First-principles data

formula, space group, system, functional, result
V3PdSb4, "Cmcm, No. 63", "double counting: fixed, kelvin: 600", PBEsol+DMFT at 600 K with a fixed double counting, "proportion of states on the magnetic ions at the poorer edge of the DMFT band gap, defined as 0 if the gap is absent or set by a broad band 0.00 %"
CdMn3Ti2O8, "Imm2, No. 44", "double counting: following, kelvin: 600", PBEsol+DMFT at 600 K, "proportion of states on the magnetic ions at the poorer edge of the DMFT band gap, defined as 0 if the gap is absent or set by a broad band 1 %"
KSrNbMoO6, "Fddd, No. 70", "double counting: following, bands: r2scan, kelvin: 600", r2SCAN+DMFT at 600 K, "proportion of states on the magnetic ions at the poorer edge of the DMFT band gap, defined as 0 if the gap is absent or set by a broad band 0.00 %"
Fe6AlSn, "P-6m2, No. 187", "double counting: fixed, bands: r2scan, kelvin: 600", r2SCAN+DMFT at 600 K with a fixed double counting, "proportion of states on the magnetic ions at the poorer edge of the DMFT band gap, defined as 0 if the gap is absent or set by a broad band 0.00 %; average long-lived magnetic moment of the Fe atoms from DMFT 1.59 Bohr magnetons"
Ti4Cr2AlC5, P63/mmc, "double counting: fixed, bands: r2scan, kelvin: 600", r2SCAN+DMFT at 600 K with a fixed double counting, "proportion of states on the magnetic ions at the poorer edge of the DMFT band gap, defined as 0 if the gap is absent or set by a broad band 0.00 %"
BaSr2Mn2Si4O14, C2, -, PBEsol+DMFT at 600 K, "proportion of states on the magnetic ions at the poorer edge of the DMFT band gap, defined as 0 if the gap is absent or set by a broad band 65 %"
Na4RuO4, "I4/m, No. 87", "double counting: following, bands: pbesol, kelvin: 600", PBEsol+DMFT at 600 K with no U on the anions, "proportion of states on the magnetic ions at the poorer edge of the DMFT band gap, defined as 0 if the gap is absent or set by a broad band 0.00 %"
MnTiN, "P4/nmm, No. 129", "double counting: fixed, bands: pbesol, kelvin: 600", PBEsol+DMFT at 600 K with a fixed double counting, "proportion of states on the magnetic ions at the poorer edge of the DMFT band gap, defined as 0 if the gap is absent or set by a broad band 0.00 %"
Mn2Al5, "P4/mbm, No. 127", "double counting: fixed, bands: r2scan, kelvin: 600", r2SCAN+DMFT at 600 K with a fixed double counting, "proportion of states on the magnetic ions at the poorer edge of the DMFT band gap, defined as 0 if the gap is absent or set by a broad band 0.00 %"
LiNi8Si2, "Immm, No. 71", "double counting: fixed, bands: pbesol, kelvin: 600", PBEsol+DMFT at 600 K with a fixed double counting, "proportion of states on the magnetic ions at the poorer edge of the DMFT band gap, defined as 0 if the gap is absent or set by a broad band 0.00 %"
Mg2Nb3VN6, P63/mcm, "double counting: fixed, bands: pbesol, kelvin: 600", PBEsol+DMFT at 600 K with a fixed double counting, "proportion of states on the magnetic ions at the poorer edge of the DMFT band gap, defined as 0 if the gap is absent or set by a broad band 0.00 %"
YCoC, P42/mmc, "double counting: fixed, bands: pbesol, kelvin: 600", PBEsol+DMFT at 600 K with a fixed double counting, "proportion of states on the magnetic ions at the poorer edge of the DMFT band gap, defined as 0 if the gap is absent or set by a broad band 0.00 %"
Y3VC2N2, "P6_3/mmc, No. 194", "double counting: fixed, bands: r2scan, kelvin: 600", r2SCAN+DMFT at 600 K with a fixed double counting, "proportion of states on the magnetic ions at the poorer edge of the DMFT band gap, defined as 0 if the gap is absent or set by a broad band 0.00 %"
Nb7V2O9, P4/mmm, "double counting: following, bands: r2scan, kelvin: 600", r2SCAN+DMFT at 600 K, "proportion of states on the magnetic ions at the poorer edge of the DMFT band gap, defined as 0 if the gap is absent or set by a broad band 0.00 %"
Mn2TiTe4, "C2/m, No. 12", -, PBEsol+DMFT at 600 K with a fixed double counting, "proportion of states on the magnetic ions at the poorer edge of the DMFT band gap, defined as 0 if the gap is absent or set by a broad band 0.00 %; average long-lived magnetic moment of the Mn atoms from DMFT 4.04 Bohr magnetons"
Ni2Be3B, "P6_3/mmc, No. 194", "double counting: fixed, kelvin: 600", PBEsol+DMFT at 600 K with a fixed double counting, "proportion of states on the magnetic ions at the poorer edge of the DMFT band gap, defined as 0 if the gap is absent or set by a broad band 0.00 %"